Calculated properties

substitutional Gd on the Hf site with a paired O vacancy at the 180° domain boundary on the (100) plane in polar Pca2₁ Hf0.5Zr0.5O2, with the tetragonal pattern reversed and the polar layers in register, cations ordered in planes that alternate along c, charge +1, defect at (0, 0, 0) and (0.25, -0.25, 0.25) of the non-polar parent's cell, 3-fold O site, one defect per 51 Å² of wall, wall moving with oxygen crossing the cation plane by HSE06 on r2SCAN+rVV10 geometries (remark: not checked against measurements; the wall slides freely from some places; a well on the path isn't counted; uncorrected for its images' field, which can attract the wall) → overall migration barrier of the domain wall past the defect in the easier direction 1.566 eV, highest overall energy barrier for domain-wall motion past the defect in the harder direction 1.600 eV
amorphous oxide of Ga and Zn in the atomic ratio 1:2, Zn atom (bonded to 4 O; 2.44 Å from the defect) at an O vacancy holding two H (charge +2; as one H on metal and a hydroxyl; the missing O was bonded to 1 Ga and 3 Zn; nearest metals Ga at 1.7 Å, Zn at 2.1 Å, Zn at 2.3 Å, Zn at 2.9 Å and Ga at 3.4 Å) by r²SCAN (remark: such values missed their lab check; a learned potential made the glass; the sign means little, as η is near 1) → C_Q(⁶⁷Zn) 20.1 MHz, electric-field-gradient (EFG) asymmetry η 0.97
c-In2O3, Hg_In defect, charge 0, spin 1/2, on the In site with 6 O at a mean 2.19 Å, about C2 symmetry, nucleus: Hg with 4 O at 2.13 to 2.25 Å, part of the defect, 2.13 Å from the atom with the most spin by HSE06 (remark: the isotropic part lacks core polarization) → ¹⁹⁹Hg isotropic hyperfine parameter a -2529 MHz, anisotropic ¹⁹⁹Hg hyperfine constant b (A∥ = a + 2b) -131 MHz
vertical heterostructure of one ZrS2 monolayer on one polar α-In2Se3-type In2Te3 monolayer, 2×2 on √3×√3 cells, rotated by 30°, the polar layer strained to fit, the polar layer's dipole away from ZrS2, which lies on its sixfold side by rev-vdW-DF2 (remark: not checked against measurements; sensitive to the choice of valence shells) → Eb 15.67 meV Å⁻², van der Waals gap (distance between facing atomic planes) 3.290 angstrom